Crystal; Space group; Case; Method; Remark; Substitution energy E_sub [eV]
SnSi13; Imm2; Ga substituting for Si (site 1 of 7), 1 in 26; PET-OMat-S (machine-learned potential); -; 0.36
Ba₂Rh₃IrSn₄; P-4m2, No. 115; Cd(Sn) defect (site 2 of 3), 1 out of 16; r2SCAN+rVV10+SOC; doubtful: it includes the strain energy of another functional's geometry; 0.73
stannite-type Cu₂ZnGeSe₄; -; Sn(Cu) defect, 1 out of 8; HSE; doubtful: it includes the strain energy of another functional's geometry; 2.50
K₂PbSn₂Se₄; C2/m, No. 12; Ge(Sn) defect, 1 out of 12; PET-OMAD-S (machine-learned potential); -; 0.26
HfPd₃Ga₂; P-3m1, No. 164; Li(Pd) defect (next to 7 Ga, 1 Hf and 6 Pd), 1 out of 18; r²SCAN; -; 0.40
CsCl-type NiAl; -; Be(Ni) defect, 1 out of 16; HSE; doubtful; 1.50
InGaAl₃P₅; P1, No. 1; Cd(Al) defect (site 2 of 3), 1 out of 12; GGA-PBEsol; doubtful; 1.78
HfZrTi₂Se₈; -; As(Se) defect (next to 2 Ti and 1 Zr) in a sheet, 1 out of 32; r²SCAN; -; 1.93
SrBiNO₅; P1, No. 1; Sn(Bi) defect, 1 out of 4; PBEsol+D3(BJ); doubtful: it includes the strain energy of another functional's geometry; 0.22
AuInSn; F-43m; Hg substituting for In, 1 in 8; LDA; doubtful: it includes the strain energy of another functional's geometry; 0.23
MgBi₂O₆; P4₂/mnm, No. 136; F(O) defect (site 1 of 2), 1 out of 24; LDA; doubtful: it includes the strain energy of another functional's geometry; -1.95
GaPO₂S₂; P1, No. 1; Te(S) defect (site 1 of 2), 1 out of 12; HSE; -; 1.12
Y₈Sb₃Te₄; C2/m, No. 12; Nb(Sb) defect (site 1 of 2), 1 out of 6; r²SCAN; -; 5.04
Ba₂BiTaO₆; R-3, No. 148; Ir(Ta) defect, 1 out of 4; r2SCAN+rVV10; -; 8.70
Sr₃HfGe₂O₉; P-3m1, No. 164; P(O) defect (next to 1 Ge and 1 Hf), 1 out of 27; GGA-PBEsol; -; 7.68
Cu2Sb-type MnAlGe; P4/nmm; Ti substituting for Mn, 1 in 8; GGA-PBEsol; -; -0.26